Simulation summary

bimolecular surface step on Al/Ni-terminated NiAl(110) that takes Ni(tmeda)Cl2* + AlCl2* to Ni(tmeda)Cl* + AlCl3*, tmeda: tetramethylethylenediamine | harmonic transition-state theory on RPBE//rev-vdW-DF2 (remark: the saddle is only one stage's, and another may be higher; a lower minimum lies just before the saddle; DFT didn't follow the whole path) | log10 of the site-normalized forward rate constant in s⁻¹ at unit coverages, 200 °C 8.9 | log10 of the site-normalized forward rate constant in s⁻¹ at unit coverages, 300 °C 9.5 | log10 of the site-normalized forward rate constant in s⁻¹ at unit coverages, 400 °C 9.9
SiGe (F-43m) with N on 3.12% of the Si sites (7.3×10²⁰ cm⁻³), ordered alloy, periodic array of neutral dopants, at the undoped r2SCAN lattice, no spin-orbit coupling | LAK on r2SCAN geometries (remark: not checked against measurements) | theoretical ΔE_g on doping (host-like band edges) 0.074 eV
an isolated pair of neutral Ga and Lu atoms, lowest electronic state found, the interaction energy over the bare nuclei's repulsion | scalar-relativistic r2SCAN (remark: not checked against measurements) | ratio of the interatomic potential to the unscreened nuclear Coulomb repulsion at 2.4 Å -0.000109
a free-standing (110) film of 2 cation layers cut from non-polar orthorhombic (Pbcn) HfO2, indexed on a 4.9 × 5.7 × 5.2 Å cell, bare | HSE06 on r2SCAN+rVV10 geometries (remark: this method missed its lab check; the k-mesh can miss a band edge) | depth of the bulk valence band maximum below the average of the two surface vacuum levels 7.84 eV